Computed values

Formula, Space group, Functional, Remark, E_f [eV/atom]
CaLaAgSe3, P21/m, OFR2, doubtful: it includes the strain energy of another functional's geometry, -1.60
SrMg2Rh2, "P4/mbm, #127", HSE, doubtful: it includes the strain energy of another functional's geometry, -0.40
FeCo4NiPd2, "Cm, #8", GGA-PBEsol, -, 0.08
ScTiN, Pnma, PET-OMat-S (machine-learned potential), -, -1.26
LuAlHF5, "I4mm, #107", GGA-PBEsol, -, -3.15
HgAsP, "P3m1, #156", PET-MAD-S 1.6 (machine-learned potential), -, 0.06
CaPd2GaGe, "P4/nmm, #129", GGA-PBEsol, -, -0.75
CoIr3Pt4Si4, "I-42m, #121", GGA-PBEsol, -, -0.51
LaTaSi3, "P63/mmc, #194", r2SCAN+SOC, doubtful: it includes the strain energy of another functional's geometry, -0.64
Ba2Sn3O8, "C2/m, #12", r²SCAN, -, -2.28
zinc orthovanadate, "R-3m, #166", r²SCAN, -, -2.13
Ba2SrCaP2O, Immm, r²SCAN, -, -1.85
Ti3Ni2Pt2Bi4, "C2, #5", LAK, doubtful: it includes the strain energy of another functional's geometry, -0.29
CdSn4Se5, "I4/m, #87", r²SCAN, -, -0.45
LaBiPbSnO6, R3, MACE-MPA-0 (machine-learned potential), -, -1.99
Ba5ZnCd5, "Amm2, #38", HSE, doubtful: it includes the strain energy of another functional's geometry, -0.25